{"formula": "RhSbO4", "sg": "P21/c", "xc": "DFT-r2SCAN", "rms displacement along one axis at 0 K (Rh) [Å]": 0.028, "rms displacement along one axis at 0 K (Sb) [Å]": 0.027, "rms displacement along one axis at 0 K (O) [Å]": 0.054}
{"formula": "spinel-type HgAl2Se4", "xc": "DFT-r2SCAN", "rms displacement along one axis at 0 K (Hg) [Å]": 0.040, "rms displacement along one axis at 0 K (Al) [Å]": 0.056, "rms displacement along one axis at 0 K (Se) [Å]": 0.041}
{"formula": "Y2Te4O11", "sg": "C2/c", "xc": "DFT-r2SCAN", "rms displacement along one axis at 0 K (Y) [Å]": 0.037, "rms displacement along one axis at 0 K (Te) [Å]": 0.034, "rms displacement along one axis at 0 K (O) [Å]": 0.060}
{"formula": "CrB-type NbB", "xc": "DFT-r2SCAN", "rms displacement along one axis at 0 K (Nb) [Å]": 0.029, "rms displacement along one axis at 0 K (B) [Å]": 0.054}
{"formula": "Ba6N2Te3", "sg": "R-3c", "xc": "r2SCAN+rVV10", "rms displacement along one axis at 0 K (Ba) [Å]": 0.042, "rms displacement along one axis at 0 K (N) [Å]": 0.069, "rms displacement along one axis at 0 K (Te) [Å]": 0.043}
{"formula": "Cs2NaMoBr6", "sg": "Fm-3m", "xc": "r2SCAN+U+rVV10", "rms displacement along one axis at 0 K (Cs) [Å]": 0.053, "rms displacement along one axis at 0 K (Na) [Å]": 0.071, "rms displacement along one axis at 0 K (Mo) [Å]": 0.039, "rms displacement along one axis at 0 K (Br) [Å]": 0.057}
{"formula": "β-Y2Si2O7", "xc": "DFT-r2SCAN", "rms displacement along one axis at 0 K (Y) [Å]": 0.035, "rms displacement along one axis at 0 K (Si) [Å]": 0.040, "rms displacement along one axis at 0 K (O) [Å]": 0.058}
{"formula": "YIr3B2", "sg": "P6/mmm", "xc": "DFT-r2SCAN", "rms displacement along one axis at 0 K (Y) [Å]": 0.040, "rms displacement along one axis at 0 K (Ir) [Å]": 0.030, "rms displacement along one axis at 0 K (B) [Å]": 0.062}
{"formula": "strontium chlorapatite (Sr5(PO4)3Cl)", "xc": "DFT-r2SCAN", "rms displacement along one axis at 0 K (Sr) [Å]": 0.041, "rms displacement along one axis at 0 K (P) [Å]": 0.041, "rms displacement along one axis at 0 K (O) [Å]": 0.062, "rms displacement along one axis at 0 K (Cl) [Å]": 0.057}
{"formula": "Fe5O8", "sg": "C2/m", "xc": "r2SCAN+U", "rms displacement along one axis at 0 K (Fe) [Å]": 0.040, "rms displacement along one axis at 0 K (O) [Å]": 0.055}
{"formula": "Y3(SeO3)4F", "sg": "P63", "xc": "DFT-r2SCAN", "rms displacement along one axis at 0 K (Y) [Å]": 0.038, "rms displacement along one axis at 0 K (Se) [Å]": 0.040, "rms displacement along one axis at 0 K (O) [Å]": 0.065, "rms displacement along one axis at 0 K (F) [Å]": 0.061}
{"formula": "Zr2RuPtBi2", "sg": "I-42d", "xc": "DFT-r2SCAN", "rms displacement along one axis at 0 K (Zr) [Å]": 0.035, "rms displacement along one axis at 0 K (Ru) [Å]": 0.033, "rms displacement along one axis at 0 K (Pt) [Å]": 0.030, "rms displacement along one axis at 0 K (Bi) [Å]": 0.029}
{"formula": "ordered inverse spinel MgIn2O4", "sg": "P4122", "xc": "DFT-r2SCAN", "rms displacement along one axis at 0 K (Mg) [Å]": 0.049, "rms displacement along one axis at 0 K (In) [Å]": 0.033, "rms displacement along one axis at 0 K (O) [Å]": 0.053}
{"formula": "BaAs", "sg": "P-62m", "xc": "r2SCAN+rVV10", "rms displacement along one axis at 0 K (Ba) [Å]": 0.041, "rms displacement along one axis at 0 K (As) [Å]": 0.047}
{"formula": "CsLi2BS3", "sg": "Pnma", "xc": "DFT-r2SCAN", "rms displacement along one axis at 0 K (Cs) [Å]": 0.054, "rms displacement along one axis at 0 K (Li) [Å]": 0.092, "rms displacement along one axis at 0 K (B) [Å]": 0.064, "rms displacement along one axis at 0 K (S) [Å]": 0.064}
{"formula": "DySI", "sg": "Pmmn", "xc": "r2SCAN+rVV10", "rms displacement along one axis at 0 K (Dy) [Å]": 0.036, "rms displacement along one axis at 0 K (S) [Å]": 0.051, "rms displacement along one axis at 0 K (I) [Å]": 0.050}
{"formula": "Ti5AlSb2", "sg": "I4/mcm", "xc": "DFT-r2SCAN", "rms displacement along one axis at 0 K (Ti) [Å]": 0.044, "rms displacement along one axis at 0 K (Al) [Å]": 0.048, "rms displacement along one axis at 0 K (Sb) [Å]": 0.035}
{"formula": "FeTi2O5", "sg": "C2/c", "xc": "r2SCAN+U", "rms displacement along one axis at 0 K (Fe) [Å]": 0.042, "rms displacement along one axis at 0 K (Ti) [Å]": 0.040, "rms displacement along one axis at 0 K (O) [Å]": 0.055}
{"formula": "Tl3Sc3PaS8", "sg": "R-3m", "xc": "r2SCAN+rVV10", "rms displacement along one axis at 0 K (Tl) [Å]": 0.046, "rms displacement along one axis at 0 K (Sc) [Å]": 0.048, "rms displacement along one axis at 0 K (Pa) [Å]": 0.032, "rms displacement along one axis at 0 K (S) [Å]": 0.053}
{"formula": "MgFeTi4O10", "sg": "Amm2", "xc": "r2SCAN+U", "rms displacement along one axis at 0 K (Mg) [Å]": 0.050, "rms displacement along one axis at 0 K (Fe) [Å]": 0.042, "rms displacement along one axis at 0 K (Ti) [Å]": 0.039, "rms displacement along one axis at 0 K (O) [Å]": 0.056}
{"formula": "Na2Sb4O7", "sg": "C2/c", "xc": "DFT-r2SCAN", "rms displacement along one axis at 0 K (Na) [Å]": 0.070, "rms displacement along one axis at 0 K (Sb) [Å]": 0.039, "rms displacement along one axis at 0 K (O) [Å]": 0.063}
{"formula": "pyrite-type GeN2", "sg": "Pa-3", "xc": "DFT-r2SCAN", "rms displacement along one axis at 0 K (Ge) [Å]": 0.031, "rms displacement along one axis at 0 K (N) [Å]": 0.044}
{"formula": "TiNiSi-type LaPtSn", "sg": "Pnma", "xc": "DFT-r2SCAN", "rms displacement along one axis at 0 K (La) [Å]": 0.038, "rms displacement along one axis at 0 K (Pt) [Å]": 0.036, "rms displacement along one axis at 0 K (Sn) [Å]": 0.037}
{"formula": "KCrSnS4", "sg": "Pm", "xc": "DFT-r2SCAN", "rms displacement along one axis at 0 K (K) [Å]": 0.071, "rms displacement along one axis at 0 K (Cr) [Å]": 0.042, "rms displacement along one axis at 0 K (Sn) [Å]": 0.038, "rms displacement along one axis at 0 K (S) [Å]": 0.051}